Computed values

mBEEF gives orthorhombic Rh2W (Cmcm, No. 63) an average volume per atom of 14.0 Å³ per atom.